silyl-transfer reaction MoOCl3 + Si2Cl6 → MoO(SiCl3)Cl2 + SiCl4 in the gas phase by ωB97X-D3(BJ) => Mo–Cl bond distance (reacting bond, first reactant) 2.24 Å, MBO(Mo–Cl) for the reacting bond in the first reactant 1.09, Hirshfeld charge of Mo in the first reactant 0.76 e, bond length r(Si–Si) for the reacting bond of reactant 2 2.31 Å, MBO of the reacting Si–Si bond in reactant 2 0.90, reaction-site Si charge in the second reactant from Hirshfeld population analysis 0.24 e
activated complex through which MoCl4 and Al(C2H5)3 exchange ligands in the gas phase to form Mo(C2H5)Cl3 and Al(C2H5)2Cl, triplet pathway, step 2 of 2 by ωB97X-V => d(Mo–Cl) for the bond broken by the reaction 2.59 Å, bond order (Mayer) of the Mo–Cl bond broken on going from reactants to products 0.52, d(Al–C) for the bond broken by the reaction 2.23 Å, bond order (Mayer) of the Al–C bond broken on going from reactants to products 0.33, molybdenum–carbon distance for the bond that the reaction forms 2.21 Å, Mo–C Mayer BO (bond made in the reaction) 0.80
MoO2Br2 + SiCl(CH3)3 → MoO2BrCl + SiBr(CH3)3 (gas-phase ligand exchange) by ωB97X-D3(BJ) => Mo-Cl distance (new bond, first product) 2.24 Å, first-product Mayer bond order for the newly created Mo–Cl bond 1.00, Hirshfeld charge of Mo in the first product 0.86 e, length of the new silicon–bromine bond in the second reaction product 2.24 Å, Si–Br Mayer bond order in the second product (new bond) 1.06, charge on the silicon centre in the second product by Hirshfeld partitioning 0.37 e
gas-phase TS for protolytic formation of MoO(HCOO)Cl2 from MoOCl3 and HCOOH with release of HCl, doublet PES by ωB97X-D3(BJ) => length of the breaking Mo–Cl bond 2.60 Å, Mo–Cl Mayer BO (bond being broken) 0.47, length of the breaking H–O bond 1.59 Å, H–O Mayer BO (bond being broken) 0.12, interatomic distance R(Mo-O) of the incipient bond 2.07 Å, BO_Mayer(Mo–O) of the forming bond 0.75